Calculated properties

* orthorhombic In3AsSb2 in F222: r²SCAN crystallographic density Dx 7.059 g/cm3, mean nearest-neighbor separation 2.925 Å, lattice parameter a 3.199 Å, lattice parameter b 8.053 Å, cell parameter along the c axis 24.21 Å, mean In–neighbor distance (6 nearest neighbors) 3.041 Å
* rhombohedral Ta2Rh2Cu2Ni3Pt3 in R3m, 1 + 1 superlattice: PBEsol calculated energy gap 0.0 eV
* monoclinic Sr2In2Sn3 in C2/m: r²SCAN average volume per atom 30 Å³ per atom
* hexagonal WNbSe2S2 in P-6m2, 2 + 2 superlattice: r2SCAN+D3(BJ) mean density of states in a window of roughly ±0.4 eV centred on EF 0.452 states/eV per atom
* tetragonal Sc3TiPt2 in P4/mmm: r²SCAN mean density of states in a window of roughly ±0.4 eV centred on EF 0.874 states/eV per atom
* hexagonal ordered GaTe0.5S0.5 in P63mc: PET-OMat-S+D3(BJ) (machine-learned potential) isotropic shear modulus μ (Hill approximation) 16.42 GPa, E_Hill 41.60 GPa, single-crystal elastic constant C11 80.67 GPa, single-crystal elastic constant C12 21.51 GPa, single-crystal elastic constant C13 10.33 GPa, single-crystal elastic constant C33 40.26 GPa
* trigonal HfNiCuAl in P-3m1: r2SCAN+rVV10 formation energy from the elements -0.5 eV atom⁻¹
* Nb3In in Pm-3n: PBEsol (remark: doubtful: the average over energy may be far from the value at the Fermi level itself, and can even change the other way) mean density of states in a window of roughly ±0.4 eV centred on EF 1.307 states/eV per atom